Simulation summary

gaseous Ru(CH2CHCHCH2)(PhEt), PhEt: ethylbenzene / PBE0-D3(BJ) / shortest Ru-C distance from center to ligand: 2.121 Å / max. Ru-C bond length in the coordination sphere of the central Ru: 2.222 Å / Knizia IAO charge on the central Ru atom: 0.61 e / net Bader charge on the Ru center: 0.64 e
gaseous Ru(C2H4)(CO), name: carbonyl(ethylene)ruthenium / ωB97X-D3(BJ) (remark: a ground state's spin is unsure) / minimum Ru–C distance between central atom and ligand: 1.768 Å / maximum centre-to-ligand Ru–C distance: 2.050 Å / C-Ru-C2H4 angle: 92 degrees
gaseous Ru(MeCp)(NH2), name: amido(methylcyclopentadienyl)ruthenium / ωB97X-D3(BJ) / minimum Ru–C distance between central atom and ligand: 2.068 Å / maximum centre-to-ligand Ru–C distance: 2.178 Å / Ru-N internuclear distance: 1.907 Å / MeCp-Ru-N angle: 147 degrees
gaseous Ru(EtCp)(CO)⁺, singlet, cation of: carbonyl(ethylcyclopentadienyl)ruthenium / ωB97X-D3(BJ) / minimum Ru–C distance between central atom and ligand: 1.967 Å / maximum centre-to-ligand Ru–C distance: 2.184 Å / C-Ru-EtCp angle: 125 degrees